Computed values

- rutile MgF2 (space group P42/mnm), Zr on Mg's site, with the pure elements as reservoirs: r2SCAN with HSE06 band edges (remark: an unsure finite-size correction; not checked against measurements) defect formation energy at mid-gap 0.33 eV, defect charge state q (EF at midgap) 2 e
- 2H-molybdenum(IV) telluride, carbon interstitial, each chemical potential set to the energy per atom of the pure element: rev-vdW-DF2 with HSE06 band edges (remark: a lower state may be missing; not checked against measurements) defect formation energy at mid-gap 2.41 eV, defect charge state q (EF at midgap) 0.00 e
- GaAs (gallium monoarsenide), rhenium substituting for gallium, each chemical potential set to the energy per atom of the pure element: rev-vdW-DF2 with HSE06 band edges (remark: not checked against measurements) defect formation energy at mid-gap 3.15 eV, defect charge state q (EF at midgap) 0.00 e
- ZnSe (zinc monoselenide), chromium interstitial, each chemical potential set to the energy per atom of the pure element: rev-vdW-DF2 with HSE06 band edges (remark: a lower state may be missing; not checked against measurements) defect formation energy at mid-gap 2.22 eV, defect charge state q (EF at midgap) 1 e
- PbZrO3 (lead(II) zirconate) (space group Pbam), gold substituting for zirconium, each chemical potential set to the energy per atom of the pure element: HSE06 hybrid DFT (remark: a hybrid suits this metal reservoir poorly; not checked against measurements) defect formation energy at mid-gap 10.12 eV, defect charge state q (EF at midgap) -3 e, E_form at the VBM (q = +1) 11.47 eV, E_form at the VBM (q = -1) 13.51 eV, E_form at the VBM (q = -3) 15.95 eV
- LiNbO3-type lithium metatantalate, chlorine substituting for oxygen, each chemical potential set to the energy per atom of the pure element: HSE06 hybrid DFT (remark: not checked against measurements) defect formation energy at mid-gap 2.27 eV, defect charge state q (EF at midgap) 1 e, E_form at the VBM (q = +1) -0.47 eV, E_form at the VBM (q = 0) 4.67 eV
- InP (indium monophosphide), chromium substituting for indium, each chemical potential set to the energy per atom of the pure element: rev-vdW-DF2 with HSE06 band edges (remark: not checked against measurements) defect formation energy at mid-gap 1.17 eV, defect charge state q (EF at midgap) 0.00 e
- cubic dysprosium sesquioxide, molybdenum substituting for dysprosium, at the 8a Wyckoff position, CN = 6 (O), d_avg = 2.28 Å, Δμi = 0 for all exchanged species, referenced to the pure elements: HSE06 hybrid DFT (remark: a hybrid suits this metal reservoir poorly; the guest's 4f shell is frozen; not checked against measurements) defect formation energy at mid-gap 4.61 eV, defect charge state q (EF at midgap) 1 e, E_form at the VBM (q = +3) -2.59 eV, E_form at the VBM (q = +2) -0.75 eV, E_form at the VBM (q = +1) 1.87 eV, E_form at the VBM (q = 0) 5.15 eV
- ferroelectric orthorhombic hafnium(IV) oxide, tantalum interstitial, each chemical potential set to the energy per atom of the pure element: r2SCAN with HSE06 band edges (remark: a lower state may be missing; an unsure finite-size correction; not checked against measurements) defect formation energy at mid-gap 4.92 eV, defect charge state q (EF at midgap) 4 e
- trigonal tellurium, nickel interstitial, each chemical potential set to the energy per atom of the pure element: rev-vdW-DF2 with HSE06 band edges (remark: an unsure finite-size correction; a lower state may be missing; not checked against measurements) defect formation energy at mid-gap 0.49 eV, defect charge state q (EF at midgap) 0.00 e
- B4C (tetraboron carbide) (space group Cm), phosphorus interstitial, each chemical potential set to the energy per atom of the pure element: r2SCAN with HSE06 band edges (remark: a lower state may be missing; not checked against measurements) defect formation energy at mid-gap 6.67 eV, defect charge state q (EF at midgap) 0.00 e
- zinc-blende GeSi, erbium substituting for germanium, each chemical potential set to the energy per atom of the pure element: HSE06 hybrid DFT (remark: the guest's 4f shell is frozen; not checked against measurements) defect formation energy at mid-gap 2.22 eV, defect charge state q (EF at midgap) -1 e, E_form at the VBM (q = -1) 2.77 eV
- baddeleyite (zirconium(IV) oxide), rhodium substituting for zirconium, each chemical potential set to the energy per atom of the pure element: HSE06 hybrid DFT (remark: a hybrid suits this metal reservoir poorly; not checked against measurements) defect formation energy at mid-gap 9.11 eV, defect charge state q (EF at midgap) -1 e, E_form at the VBM (q = +3) 7.51 eV, E_form at the VBM (q = +1) 8.88 eV, E_form at the VBM (q = 0) 9.94 eV, E_form at the VBM (q = -1) 11.75 eV
- sinoite (disilicon dinitride oxide), rhenium substituting for silicon, each chemical potential set to the energy per atom of the pure element: r2SCAN with HSE06 band edges (remark: not checked against measurements) defect formation energy at mid-gap 6.71 eV, defect charge state q (EF at midgap) 0.00 e
- rutile tin(IV) oxide, ruthenium interstitial, each chemical potential set to the energy per atom of the pure element: rev-vdW-DF2 with HSE06 band edges (remark: a lower state may be missing; an unsure finite-size correction; not checked against measurements) defect formation energy at mid-gap 1.60 eV, defect charge state q (EF at midgap) 3 e
- Si (elemental silicon), potassium at a substitutional site, each chemical potential set to the energy per atom of the pure element: rev-vdW-DF2 with HSE06 band edges (remark: not converged with the cell's size; not checked against measurements) defect formation energy at mid-gap 4.25 eV, defect charge state q (EF at midgap) 0.00 e
- indium aluminum arsenide In3AlAs4 (space group P-43m), lanthanum substituting for aluminum, ordered compound, μi set to the pure elements: rev-vdW-DF2 with HSE06 band edges (remark: not converged with the cell's size; not checked against measurements) defect formation energy at mid-gap 0.10 eV, defect charge state q (EF at midgap) 0.00 e
- alpha-GeSe (space group Pnma), In on Ge's site, with the pure elements as reservoirs: HSE06 hybrid DFT (remark: not checked against measurements) defect formation energy at mid-gap -0.24 eV, defect charge state q (EF at midgap) -1 e, E_form at the VBM (q = +1) -0.34 eV, E_form at the VBM (q = 0) -0.04 eV, E_form at the VBM (q = -1) 0.44 eV
- tetragonal barium metatitanate (space group P4mm), arsenic substituting for titanium, each chemical potential set to the energy per atom of the pure element: HSE06 hybrid DFT (remark: the perfect host is probably unstable at 0 K; a hybrid suits this metal reservoir poorly; not checked against measurements) defect formation energy at mid-gap 5.98 eV, defect charge state q (EF at midgap) 1 e, E_form at the VBM (q = +1) 4.29 eV, E_form at the VBM (q = -1) 9.18 eV
- 3C-carborundum (space group F-43m), oxygen substituting for carbon, each chemical potential set to the energy per atom of the pure element: rev-vdW-DF2 with HSE06 band edges (remark: not checked against measurements) defect formation energy at mid-gap -2.40 eV, defect charge state q (EF at midgap) 2 e
- alpha-germanium(II) telluride (space group R3m), oxygen interstitial, each chemical potential set to the energy per atom of the pure element: rev-vdW-DF2 with HSE06 band edges (remark: a lower state may be missing; not checked against measurements) defect formation energy at mid-gap -1.21 eV, defect charge state q (EF at midgap) -2 e
- AlN (aluminium nitride), hydrogen interstitial, each chemical potential set to the energy per atom of the pure element: rev-vdW-DF2 with HSE06 band edges (remark: not checked against measurements) defect formation energy at mid-gap 1.92 eV, defect charge state q (EF at midgap) 1 e
- InAs (indium monoarsenide), scandium substituting for indium, each chemical potential set to the energy per atom of the pure element: r2SCAN+rVV10 with HSE06 band edges (remark: not checked against measurements) defect formation energy at mid-gap -1.22 eV, defect charge state q (EF at midgap) 0.00 e
- zinc-blende AlP (space group F-43m), interstitial B, with the pure elements as reservoirs: rev-vdW-DF2 with HSE06 band edges (remark: a lower state may be missing; not checked against measurements) defect formation energy at mid-gap 3.87 eV, defect charge state q (EF at midgap) 1 e
- Pb2ZrTiO6 (lead zirconate titanate 50/50) (space group R3m), gallium substituting for titanium, each chemical potential set to the energy per atom of the pure element: HSE06 hybrid DFT (remark: a hybrid suits this metal reservoir poorly; not checked against measurements) defect formation energy at mid-gap 4.45 eV, defect charge state q (EF at midgap) -1 e, E_form at the VBM (q = -1) 6.41 eV
- ZnTe (zinc telluride), gold substituting for zinc, each chemical potential set to the energy per atom of the pure element: rev-vdW-DF2 with HSE06 band edges (remark: not checked against measurements) defect formation energy at mid-gap 1.13 eV, defect charge state q (EF at midgap) -1 e
- rutile TiO2 (space group P42/mnm), vanadium (V, which isn't a vacancy) on Ti's site, with the pure elements as reservoirs: r2SCAN with HSE06 band edges (remark: not checked against measurements) defect formation energy at mid-gap 1.88 eV, defect charge state q (EF at midgap) 1 e
- β-gallium sesquioxide, silver interstitial, each chemical potential set to the energy per atom of the pure element: HSE06 hybrid DFT (remark: a lower state may be missing; not checked against measurements) defect formation energy at mid-gap 3.72 eV, defect charge state q (EF at midgap) 1 e, E_form at the VBM (q = +3) -0.03 eV, E_form at the VBM (q = +2) 0.61 eV, E_form at the VBM (q = +1) 1.61 eV
- cuprite (red copper oxide), boron substituting for copper, each chemical potential set to the energy per atom of the pure element: HSE06 hybrid DFT (remark: not checked against measurements) defect formation energy at mid-gap 0.35 eV, defect charge state q (EF at midgap) 0.00 e, E_form at the VBM (q = +2) -0.24 eV, E_form at the VBM (q = +1) -0.15 eV, E_form at the VBM (q = 0) 0.35 eV
- AlSb (aluminium antimonide), boron substituting for aluminum, each chemical potential set to the energy per atom of the pure element: HSE06 hybrid DFT (remark: not checked against measurements) defect formation energy at mid-gap 2.16 eV, defect charge state q (EF at midgap) 0.00 e, E_form at the VBM (q = 0) 2.16 eV
- HfSiO4 (space group I41/amd), Sb on Si's site, with the pure elements as reservoirs: rev-vdW-DF2 with HSE06 band edges (remark: not converged with the cell's size; not checked against measurements) defect formation energy at mid-gap 7.92 eV, defect charge state q (EF at midgap) 0.00 e
- diamond (carbon), aluminum at a substitutional site, each chemical potential set to the energy per atom of the pure element: rev-vdW-DF2 with HSE06 band edges (remark: not converged with the cell's size; not checked against measurements) defect formation energy at mid-gap 6.43 eV, defect charge state q (EF at midgap) -1 e